r2SCAN run on (01-12)-oriented delafossite LaCuO2 surface finished: surface energy per unit area = 0.60 J/m²
r2SCAN run on (21-31)-oriented DyZn5 surface in P6/mmm, no. 191 finished: surface energy per unit area = 1.32 J/m²
HSE06 run on ZrIrBi in F-43m, no. 216 finished: calculated band gap = 0.91 eV
r2SCAN run on CuMg2GaS4 in Pmn21, no. 31 finished: shear elastic modulus = 26 GPa, Young's modulus = 69 GPa
r2SCAN run on Fe2Co3Ga in P-3m1 finished: redness minus yellowness (a* − b*) = -7.1
Boltzmann equation in r2SCAN run on LaTa3O9 in P21/m, no. 11 finished: fraction of the phonon thermal conductivity carried by interband tunneling at room temperature (r2SCAN BTE) = 25.62 %, ratio of the largest to the smallest principal lattice thermal conductivity at room temperature calculated with r2SCAN = 1.51, r2SCAN phonon thermal conductivity κph in the direction of poorest heat conduction at room temperature = 1.20 W/m-K, r2SCAN average phonon linewidth-to-frequency ratio at room temperature = 3.7 %, average κL at room temperature (BTE, r2SCAN) = 1.51 W/m-K
r2SCAN+rVV10 run on Nb3Mo2 in I4/mmm, no. 139 finished: average volume per atom = 16.8 Å³ per atom
AMSET (on r2SCAN's bands) run on TeSO5 in P-1, wavelength: 248, thickness: 2000, diameter: 80, bias: 5, gap: HSE06, bands: semilocal, shift: 0.38 (remark: with an input set by hand) finished: electron drift mobility in the photodiode = 0.8 cm² V⁻¹ s⁻¹, μh (photodiode) = 0.9 cm² V⁻¹ s⁻¹
r2SCAN+rVV10 run on (221)-oriented Th3In surface in Pm-3m, no. 221 finished: WF = 3.45 eV
HSE06, on the structure from r2SCANh, of the electrons alone, at long wavelengths run on Sc2(SeO3)2(SeO4) in P21/c, no. 14 finished: refractive index n (HSE06) = 1.754, optical birefringence from the HSE06 hybrid functional = 0.150
r2SCAN run on ordered CdSe0.2S0.8 in I-4, no. 82, carriers: holes, per-atom: 0.1 finished: r2SCAN superconducting transition temperature at a doping of 0.1 holes per atom = 0.0 K, r2SCAN-based critical temperature for superconductivity in anisotropic theory under p-type doping of 0.1 holes per atom = 0.0 K, e-ph coupling parameter for 0.1 doped holes per atom using the r²SCAN functional = 0.18, r2SCAN ωln for hole doping of 0.1 per atom = 8.5 meV
r2SCAN+rVV10, from the optical spectrum run on Ta2Mo in I4/mmm, no. 139 finished: Drude plasma frequency = 6.82 eV
r2SCAN+rVV10 run on 1T-GeS2 finished: density = 3.82 g/cm^3, energy above the lowest-energy combination of other phases = 114 meV/atom, cohesive energy = 3.69 eV atom⁻¹; vs lab value: GeS2 (orthorhombic, Fdd2): density = 3.01 g/cm³; GeS2 (phase not stated): cohesive energy = 3.63 eV per atom (heats of formation)
r2SCAN run on (111)-oriented PdCu7 surface in Fm-3m, no. 225 finished: surface energy per unit area = 1.55 J/m²
r2SCAN+rVV10 run on (121)-oriented NbI2Br2 surface in Immm, no. 71 finished: surface energy per unit area = 0.24 J/m²
r2SCAN run on Zr3Cu4Si2 in P-62m finished: ρ × λ = 31.1 10⁻¹⁶ Ω m², ρλ figure of merit along the optimum axis = 29.5 10⁻¹⁶ Ω m², ρλ figure of merit along the least favorable axis = 31.9 10⁻¹⁶ Ω m², signed spin polarisation of the current (majority +, minority −) = 0.00 %
PBEsol run on La7Ni3 in P63mc, no. 186 finished: ρ(300 K) = 280.0 micro-ohm cm
r2SCAN run on Ta3SiN2 in P63/mmc, no. 194 finished: density = 13.41 g/cm^3, energy above the lowest-energy combination of other phases = 415 meV/atom, cohesive energy = 7.05 eV atom⁻¹, electronic DOS g(EF) = 0.45 per eV per atom
TASK run on Ba2YF7 in C2/c, no. 15 finished: calculated energy difference ΔEg between the smallest direct and fundamental band gaps in TASK = 0.05 eV
r2SCAN with the coupling to phonons run on PmHg2Te in Cmcm, no. 63 finished: linear specific heat coefficient at the r2SCAN level = 8.77 mJ/(mol K²)
HSE06 run on Na8SnO6 in P63cm, no. 185, temperature: 300 finished: phonon thermal conductivity along c at room temperature from Boltzmann transport calculations with the HSE06 hybrid functional = 2.78 W/m-K
Boltzmann equation in r2SCAN, with Sc's mass set to 88.9 run on Sc2Si2O7 in P21/m, no. 11, temperature: 300, grain: 20, mass of: Sc, mass: 88.9 finished: average lattice thermal conductivity at room temperature for a grain size of 20 nm (BTE, r2SCAN, atomic mass of one element modified) = 2.05 W/m-K
AMSET (on r2SCAN's bands) run on Bi2Si3O9 in P63/m, no. 176 finished: electron drift mobility in the photodiode = 7.1 cm² V⁻¹ s⁻¹, μh (photodiode) = 5.4 cm² V⁻¹ s⁻¹
r2SCAN run on YNi4Ge2 in Pnma, no. 62 finished: B0 = 133 GPa
r2SCAN+rVV10 run on Ga2Ge4O11 in P-1, no. 2 finished: average volume per atom = 14.1 Å³ per atom
AMSET without the carriers' screening of phonons (r2SCAN's bands fitted to HSE06's, with spin-orbit coupling) run on ScInTe3 in R3m, no. 160, temperature: 600, bands: hse06, carriers: electrons, doping: 19 finished: electron mobility at 600 K (AMSET) = 31 cm² V⁻¹ s⁻¹, AMSET-calculated n-type mobility at 600 K along the axis with the second-highest mobility = 32 cm² V⁻¹ s⁻¹, relative contribution of polar optical phonons to electron scattering in the pure crystal at 600 K = 92 %, electron POP scattering rate at 600 K (undoped crystal) = 109.6 per ps, μe (n = 10¹⁹ cm⁻³, 600 K, AMSET) = 27 cm² V⁻¹ s⁻¹, electrical conductivity σ calculated with AMSET for 10¹⁹ cm⁻³ electron doping at 600 K = 44 S/cm
PBEsol run on CsTlPb in Cm finished: ρ × λ = 35.9 10⁻¹⁶ Ω m², ρλ figure of merit along the optimum axis = 12.8 10⁻¹⁶ Ω m², ρλ figure of merit along the least favorable axis = 902.6 10⁻¹⁶ Ω m², signed spin polarisation of the current (majority +, minority −) = 0.00 %
r2SCAN run on (001)-oriented RbY(SeO3)2 surface in Pnma, no. 62 finished: surface energy per unit area = 0.37 J/m²
AMSET without the carriers' screening of phonons (r2SCAN's bands fitted to HSE06's, with spin-orbit coupling) run on La3BiS6 in R-3, no. 148 finished: polar optical phonon (POP) fraction of intrinsic hole scattering at 900 K = 99 %, p-type power factor anisotropy at 900 K (AMSET, best-axis peak over worst-axis value at the same doping) = 1.5, peak thermoelectric power factor (PF) for holes along the most favorable axis calculated with AMSET at 900 K = 1.8 μW/(cm K²), p-type conductivity at p = 10¹⁹ cm⁻³ and 900 K (AMSET) = 1 S/cm, hole mobility at p = 10¹⁹ cm⁻³ and 900 K (AMSET) = 1 cm² V⁻¹ s⁻¹
r2SCAN+rVV10 run on Nb3S2 in I4/mmm, no. 139 finished: density = 6.61 g/cm^3, energy above the lowest-energy combination of other phases = 69 meV/atom, cohesive energy = 6.18 eV atom⁻¹, electronic DOS g(EF) = 0.41 per eV per atom
r2SCAN, intrinsic part, bands filled at 300 K run on Zr5AlPb3 in P63/mcm finished: unconventional spin Hall conductivity (r²SCAN, spin polarisation along the spin flow) = 271 ħ/e S/cm, spin Hall conductivity σSH from the r2SCAN meta-GGA = -205 ħ/e S/cm
r2SCAN, for the best-conducting or the mean polarisation run on 2Ha-TaSe2, wavelength: 775, thickness: 10 finished: lowest plasmon energy for the most conductive or the average polarisation = 0.99 eV